Simulation summary

Within r²SCAN, LiMn2Ti3O8 [C2/m] is found to have a maximum magnetic moment on an individual atom of 4.09 μ_B, a μ_0M_s of 0.00 T and an energy gain of the FM state over the most stable alternative spin configuration of -24 meV per magnetic atom.

Within r²SCAN+rVV10, NiCoFe2Se8 [P-1] is found to have a maximum magnetic moment on an individual atom of 1.23 μ_B, a μ_0M_s of 0.18 T, an absolute value of the spin polarization at E_F of 98 % and an energy gain of the FM state over the most stable alternative spin configuration of 33 meV per magnetic atom.

MnCr2I6 [Pnnm] was studied in r²SCAN+U+rVV10 (remark: the magnetic order is undecided), where its maximum magnetic moment on an individual atom equals 4.56 μ_B, its μ_0M_s equals 0.11 T and its energy gain of the FM state over the most stable alternative spin configuration equals -1 meV per magnetic atom.

Within r²SCAN, Y2Co2Br [P63/mmc] (remark: the magnetic order is undecided) is found to have a maximum magnetic moment on an individual atom of 1.66 μ_B, a μ_0M_s of 0.30 T, an absolute value of the spin polarization at E_F of 5 % and an energy gain of the FM state over the most stable alternative spin configuration of 1 meV per magnetic atom.

MgNi2Se4 [C2/m] was studied in r²SCAN+rVV10 (remark: the magnetic order is undecided), where its maximum magnetic moment on an individual atom equals 0.88 μ_B, its μ_0M_s equals 0.17 T, its absolute value of the spin polarization at E_F equals 100 % and its energy gain of the FM state over the most stable alternative spin configuration equals 2.7 meV per magnetic atom.

BaNiO2 [Fdd2] was studied in r²SCAN, where its maximum magnetic moment on an individual atom equals 1.49 μ_B, its μ_0M_s equals 0.00 T and its energy gain of the FM state over the most stable alternative spin configuration equals -17 meV per magnetic atom.

Within GGA-PBEsol, TiMnH4 [P4/mmm] is found to have a maximum magnetic moment on an individual atom of 1.41 μ_B, a μ_0M_s of 0.00 T, an absolute value of the spin polarization at E_F of 0.0 % and an energy gain of the FM state over the most stable alternative spin configuration of -4 meV per magnetic atom.

Within r²SCAN, Os2Zn2In [I4/mmm] is found to have a maximum magnetic moment on an individual atom of 0.37 μ_B, a μ_0M_s of 0.00 T, an absolute value of the spin polarization at E_F of 0.0 % and an energy gain of the FM state over the most stable alternative spin configuration of 0.0 meV per magnetic atom.

FeCo3Pt [Cm] was studied in r²SCAN, where its maximum magnetic moment on an individual atom equals 3.08 μ_B, its μ_0M_s equals 1.73 T, its absolute value of the spin polarization at E_F equals 67 % and its energy gain of the FM state over the most stable alternative spin configuration equals 117 meV per magnetic atom.

Within r²SCAN+U, BeFe2O4 [Pnma] is found to have a maximum magnetic moment on an individual atom of 3.98 μ_B, a μ_0M_s of 0.00 T and an energy gain of the FM state over the most stable alternative spin configuration of -139 meV per magnetic atom.

Ca2MgNi2 [P4/mbm] was studied in r²SCAN, where its maximum magnetic moment on an individual atom equals 0.11 μ_B, its μ_0M_s equals 0.02 T, its absolute value of the spin polarization at E_F equals 13 % and its energy gain of the FM state over the most stable alternative spin configuration equals 0.0 meV per magnetic atom.

Mg2CoNi3 [P63/mmc] was studied in GGA-PBE, where its maximum magnetic moment on an individual atom equals 1.29 μ_B, its μ_0M_s equals 0.29 T, its absolute value of the spin polarization at E_F equals 34 % and its energy gain of the FM state over the most stable alternative spin configuration equals 20 meV per magnetic atom.